When Ac2FeCrO6 (space group P4/mmm) is calculated with r2SCAN+U, the EFG tensor eigenvalue V_zz for Ac is 1.34 ×10²¹ V/m² and the electric field gradient asymmetry η at the actinium nucleus is 0.81.
When KAgCdSe₂ (space group No. 67) is calculated with r2SCAN+rVV10 shifted to the HSE06 gap, the refractive index n_a at 589 nm is 2.50, the refractive index n_b at 589 nm is 2.68 and the n (E ∥ c, λ = 589 nm) is 2.47.
We ran r²SCAN on ScNbSnC (space group No. 164) and found that its nearest-neighbour Nb–C distance is 2.22 Å, its nearest-neighbour Sc–C distance is 2.26 Å and its nearest-neighbour Nb–Sn distance is 3.00 Å.
We ran r²SCAN on Mg3Zn2Ga3 (space group Cmcm) and found that its Zn 3d orbital occupancy per atom is 9.9, its centre of gravity of the occupied Zn 3d states with respect to the Fermi energy is -7.86 eV, its Ga 4s orbital occupancy per atom is 1.5, its centre of gravity of the occupied Ga 4s states with respect to the Fermi energy is -6.52 eV, its Ga 4p orbital occupancy per atom is 3.3 and its centre of gravity of the occupied Ga 4p states with respect to the Fermi energy is -3.02 eV.
We ran r²SCAN on Hf8FeCo2 (space group C2/m) and found that its calculated bandgap energy is 0.00 eV.
We ran r2SCAN+rVV10 on Na₃Mn₂Te₄ (space group No. 15) and found that its plasma energy is 0.67 eV, its RMS Fermi velocity is 2.45 ×10⁵ m/s, its λ × ρ_0 is 295 ×10⁻¹⁶ Ω m², its lowest plasma frequency ω_p is 0.15 eV, its Drude plasma energy (maximum over directions) is 1.11 eV and its electrical resistivity times electron mean free path (ρ·λ) for transport along the best axis is 110 ×10⁻¹⁶ Ω m².
We ran r²SCAN on LaFeNi₃Cu (space group No. 187) (remark: metallic, and in good metals electrons carry most of the heat) and found that its B/G is 2.25, its longitudinal acoustic velocity is 5.03 km/s, its transverse sound velocity is 2.66 km/s, its mean acoustic wave velocity is 2.97 km/s, its Debye characteristic temperature is 361 K and its minimum lattice thermal conductivity is 0.96 W/m-K.
When FeRuIr₆ (space group No. 123) is calculated with r²SCAN, the Fe-site μ_spin magnitude (incl. SOC) is 3.28 μB.
When La₄IrSn₂ (space group No. 12) is calculated with r²SCAN, the absorptive part ε_2 of the interband dielectric function averaged from 800 to 2500 nm is 24.
When LiCaNp2O8 (space group Cm) is calculated with r2SCAN+U, the total m_s (with SOC) is 0.93 μB per formula unit.
When Ba₂MnPoO₆ (space group No. 225) is calculated with r2SCAN+U shifted to the HSE06 gap, the direct-transition absorption coefficient α(589 nm) is 36 per μm and the ideal solar cell efficiency η (thickness L = 0.5 μm, direct absorption) is 32.2 %.
We ran r²SCAN on RaSiO₃ (space group No. 19) and found that its m_e* is 0.39 m_0.